Calculations on F-43m SiGe containing 3.7×10²⁰ cm⁻³ of Bi_Si defects (1.56% of Si sites) (ordered alloy, periodic array of neutral dopants, at the undoped r2SCAN lattice, no spin-orbit coupling) with HSE06 on r2SCAN geometries (remark: this method missed its lab check) yield a calculated change in the gap between the host-like VBM and CBM on doping of -0.040 eV.

Calculations on Zr(NEtMe)4 adsorbed on amorphous Si3N4 with 4.3 NH2 and 4.3 NH per nm² (coverage 0.43 per nm², intact) with r2SCAN+rVV10 (remark: one small patch, and a learned potential made the glass; the surface is metastable, as it has a lower form; a bond of the surface opens) yield a surface preparation energy (distortion to the adsorption geometry) of 2.65 eV, a deformation energy of the adsorbate of 1.47 eV, an E_int between the deformed adsorbate and surface of -5.86 eV and a nonlocal dispersion component of E_ads of -0.90 eV.

Calculations on CH3CH2CHC adsorbed on the Ru(0001) surface with optB88-vdW//rev-vdW-DF2 (remark: the same calculation in rev-vdW-DF2 missed its lab check) yield an E_form using CH4 gas and H2 gas as references of 2.29 eV.

With r2SCAN+rVV10 on rev-vdW-DF2 geometries, we obtain for an ordered monolayer of the thiol C18H38S (R-SH → RS* + H*, R = octadecyl, H* on a surface anion) on bare (-111) surface of the monoclinic polymorph of HfO2 (4.58 molecules per nm², 2 per cell) (remark: not checked against measurements; protons moved, so the layer isn't quite the equation's product) an average reaction energy per adsorbate (uncoated surface and gas as reference, negative = favourable) of -2.79 eV.

Calculations on YPtP (P-6m2) (r2SCAN structure) with LAK yield an a-axis ρ₀λ figure of merit in the constant-mean-free-path approximation of 19.7 ×10⁻¹⁶ Ω m², a resistivity–mean free path product for transport along c, constant-λ approximation of 16.8 ×10⁻¹⁶ Ω m² and a ρ_0λ from the directionally averaged conductivity in the constant-mean-free-path approximation of 18.6 ×10⁻¹⁶ Ω m².

Calculations on an isolated Cr⁰–Pt⁰ atom pair (lowest electronic state found, head-on collision, by centre-of-mass energy) with scalar-relativistic MP2 (remark: not checked against measurements; lacks spin-orbit coupling, which matters here; less sure, as one determinant describes the pair poorly) yield a minimum interatomic separation R_min in a collision at 1 eV of 1.716 Å and a minimum interatomic separation R_min in a collision at 3 eV of 1.639 Å.

Calculations on a C atom (bonded to 3 H and Si; one of 3 alike) of intact adsorbed SiMe3Cl on bare cubic TaN(100), distorted (coverage 0.65 per nm²) with RPBE ΔSCF on r2SCAN+rVV10 geometries (remark: its lab check passed, but had no case like this; the thin slab distorts; the surface is metastable, as it has a lower form; the slab is probably too thin, so it may be 0.4 eV off; at best metastable, as a reacted form is lower; a charge-transfer final state, so the main line may lie higher) yield a BE(C 1s) relative to the Fermi edge with single-line experimental calibration of 286.08 eV.

Calculations on yttrium substituting for scandium (YSc) in L12 scandium trialuminide with r2SCAN (remark: not checked against measurements) yield a principal value of the isotropic elastic dipole tensor, P (positive = expansive) of 4.8 eV.

With r2SCAN with semicore states, we obtain for a Zn atom (bonded to 4 O at 1.86 to 2.09 Å) in a-InGaZnO (In:Ga:Zn = 2:1:1) (defect-free, quenched sample 6) (remark: such values missed their lab check; a learned potential made the glass) a C_Q(⁶⁷Zn) of -37.6 MHz.

With r2SCAN, we obtain for interstitial silicon (Si_i) in orthorhombic dinickel silicide (Pnma) (remark: not checked against measurements; its lowest form is Si on Ni's site plus Ni interstitial) a migration volume ΔV_m (∥ a) of 2.0 Å³, a Vineyard attempt frequency along a of 11 THz and an imaginary mode frequency at the transition state (absolute value), hop along a of 1.9 THz.

Measurements on GaAs (F-43m) at ambient pressure find a = 5.65 Å (300 K). Calculations on cubic gallium arsenide (F-43m) (under a constant hydrostatic tension of 2 GPa) with r2SCAN yield a lattice parameter a of 5.726 Å.

Calculations on an O atom (bonded to 1 In, 1 Ga and 1 Zn; 3.06 Å from the defect) at interstitial H (charge -1; as a hydroxyl; nearest metals Ga at 2.4 Å, Zn at 2.6 Å, In at 2.6 Å, Ga at 3.0 Å and Ga at 3.1 Å) in reduced-density amorphous InGaZnO4 (ρ = 4.75 g cm⁻³) with r2SCAN (remark: such values missed their lab check; a learned potential made the glass; metals trap two of the electrons, and in HSE06 such forms are almost never as stable as charge +1; includes a lasting rearrangement of the glass) yield a ¹⁷O NMR quadrupolar coupling parameter C_Q of 3.97 MHz and a η (EFG) of 0.52.

Calculations on a substitutional beryllium impurity (BeGe) in diamond-cubic germanium (Fd-3m) (at the measured lattice, charge -2) with r2SCAN yield an average partial charge from Bader analysis of 4 germanium atoms 2.2 Å away from the defect center of -0.34 e, an average partial charge from Bader analysis of 9 germanium atoms 3.9 Å away from the defect center of -0.02 e and an average partial charge from Bader analysis of 3 germanium atoms 4.0 Å away from the defect center of -0.02 e.

Calculations on an In atom (neighbours O at 2.13, 2.13, 2.14 and 2.22 Å; H at 1.75 Å; nearest metal In at 3.31 Å; 1.75 Å from the defect) at interstitial H (charge -1; as H on metal; nearest metals In at 1.8 Å, Ga at 2.7 Å, In at 2.9 Å, Ga at 3.3 Å and Ga at 3.7 Å) in a-InGaZnO (In:Ga:Zn = 2:2:1) with r2SCAN ΔSCF (remark: not checked against measurements; a learned potential made the glass; usually not the lowest form at this charge; includes a lasting rearrangement of the glass; without the cell's charged background, about 0.2 eV higher per unit of positive charge) yield an In 3d core-level binding energy shift relative to the In average in the defect-free film of -0.62 eV.

Calculations on CH3NCH adsorbed on Si-terminated ZrSi2(021) (axes c < a < b) with r2SCAN+rVV10//rev-vdW-DF2 (remark: the same calculation in rev-vdW-DF2 missed its lab check) yield a formation energy E_f with respect to gaseous CH4, NH3 and H2 of 1.88 eV.

With r2SCAN+rVV10, we obtain for a 4-monolayer-thick WSe2 film stacked AbA/BcB/CbC/AcA from bottom to top (sites lettered from the bottom, anions in capitals) an in-plane lattice constant held at the single-layer value of 3.303 Å.

With rev-vdW-DF2, we obtain for Pt_Si in RhSi(011) (MnP type, Si termination, depth 4.2 Å) (axes b < a < c) (remark: this method missed its lab check on pure metals) a substitution energy of Pt for Si relative to bulk Pt and bulk Si of 3.02 eV.

With LDA, we obtain for polar orthorhombic (Pca21) ZrO2 with Ga on 6.25% of the cation sites and F on 3.12% of the anion sites (stress-free, one quasi-random Zr30Ga2O62F2 cell) a mean static dielectric constant at fixed strain of 24.8, a clamped static relative permittivity along a (long axis) of 21.5, a static dielectric constant along b at fixed strain of 26.1 and a κ along the polar axis c (static, fixed strain) of 26.9.

Calculations on gaseous MoF4(NH2) (name: amidotetrafluoromolybdenum) with ωB97X-D3(BJ) yield a widest angle at molybdenum between Mo–F and Mo–N bonds of 113 degrees.

With ωB97M-V//ωB97X-D3(BJ), we obtain for the gas-phase dissociation SiHClI2 → SiHClI + I (remark: not checked against measurements) a dissociation energy at 0 K of 3.02 eV.

With r2SCAN on r2SCAN+rVV10 geometries, we obtain for a double Sc-for-Al substitution, as a pair, at the (21-30)-plane 180° domain wall in wurtzite AlN (an IDB* with a kink every 2½ cells, whose step moves those kinks, charge 0, defect at (0.333, 0.667, 0) and (-0.333, 0.333, 0.5) of the non-polar parent's cell, one defect per 82 Å² of wall) (remark: not checked against measurements) a defect-to-DW binding energy (positive means attraction) of 0.004 eV and a magnitude of ΔE between the domains on either side of the wall of 0.000 eV.

Calculations on silver diffusing by the vacancy mechanism in cubic tungsten (Im-3m) (on W's site, paired with a vacancy of W) with r2SCAN (remark: not checked against measurements) yield a barrier to long-range 3D migration of 1.97 eV, an E_saddle,max (solute hops) − E_min (solute–vacancy pair) of 0.72 eV and an impurity–vacancy binding energy (positive if attractive) of 0.62 eV.

With CCSD(T)//PBE0-D3(BJ), we obtain for the gas-phase reaction RuCpEt(CO)2 + H2O → RuCp(OH)(CO)2 + C2H6 (remark: not checked against measurements) a heat of reaction at 298 K (ΔH, negative if exothermic) of 32.8 kJ/mol.

Calculations on HfO2:Al (Pca2₁, 6.25% cation-site substitution, 1.56% of O sites vacant for charge balance) ((001) film at -3% biaxial strain, one quasi-random Hf30Al2O63 cell, lowest unconstrained path found for polarization reversal in 32 formula units) with r2SCAN (remark: not checked against measurements; the path passes a structure below both polar states) yield a switching barrier E_b of 34.5 meV per formula unit.

Calculations on argon trapped by the titanium vacancy in cubic titanium nitride (Fm-3m) (Ar next to 6 N and 12 Ti) with r2SCAN yield a net Bader charge of argon of -0.17 e and an Ar Bader volume of 13.5 Å³.

Calculations on an isolated Na⁰–Sb⁰ atom pair (lowest electronic state found, spin-unrestricted) with scalar-relativistic r2SCAN yield a ⟨S²⟩ at 1.8 Å of 2.01, a ⟨S²⟩ at 2 Å of 2.01, a ⟨S²⟩ at 2.2 Å of 2.01, a ⟨S²⟩ at 2.4 Å of 2.01 and a ⟨S²⟩ at 2.6 Å of 2.02.

With PBEsol, we obtain for Rh adatom (single) on Rh(111), top layer Rh_3Cr in composition (remark: the same calculation in r2SCAN+rVV10 missed its lab check on metal adatoms; the added element's arrangement is assumed) an E_ad, free-atom reference (negative for exothermic adsorption) of -5.725 eV.

With r2SCAN, we obtain for nickel substituting for aluminum (NiAl) in α-alumina (charge +1, atom: Ni with 6 O at 1.88 to 1.90 Å, part of the defect) a ground-state Bader charge of Ni of 1.46 e.

With r2SCAN on r2SCAN+rVV10 geometries, we obtain for a surface O atom (bonded to H and Si, and to Mo of the adsorbate; donating an H bond to O; 0.1 Å below the adsorbate-free surface's top heavy atom) beside the adsorbed product of the step O-MoCl4* + MeOH → O-MoCl3(OMe)* + HCl (earlier: MoCl5 binds at O-H and loses Cl as HCl) on (101)-oriented α-cristobalite SiO2 with a single-silanol surface concentration of 4.9 × 10¹⁴ cm⁻² (coverage 0.61 per nm²) (remark: the product may have lower forms) a Bader charge on O in the ground state of -1.46 e and a Q_Bader of O (final state, incl. core-hole charge) of -0.92 e.

Calculations on the gas-phase dissociative ionization e⁻ + AsH2(NMe2) → AsH2 + NMe2⁺ + 2 e⁻ with PBE0-D3(BJ)//ωB97X-D3(BJ) (remark: not checked against measurements; a ground state's spin is unsure; the ion is taken intact, though it has a lower isomer) yield a thermochemical onset at 0 K of 10.86 eV.

Calculations on the loss of H⁻ from SiH3I on gas-phase electron attachment to leave neutral SiH2I with B2GP-PLYP-D3(BJ)//ωB97X-D3(BJ) (remark: not checked against measurements) yield a thermochemical onset at 0 K of 3.20 eV.

With ωB97M-V//ωB97X-D3(BJ), we obtain for gaseous MnI2⁺ (quintet, cation of: manganese diiodide) (remark: spin-contaminated) an E_el(septet) − E_el(quintet) of 0.17 eV.